Simulation summary

Calculations on Al1 Cu1 Sn1 Te4 (I-4, No. 82) with PBEsol yield a formation energy of -0.21 eV atom⁻¹.